Computed values

rVV10 run on VSn4S3Se7 (P3m1), Sb_Sn (site 2 of 4), substituted fraction x = 1/12 finished: average DOS within approximately ±0.4 eV of the Fermi level = 0.325 states/eV per atom, spin polarisation of the electronic states near the Fermi level = 48.83 %, maximum local spin moment = 1.518 μ_B